Computed values

TiTa2B4 (Immm); hybrid DFT (HSE06); calculated band gap Eg 0.00 eV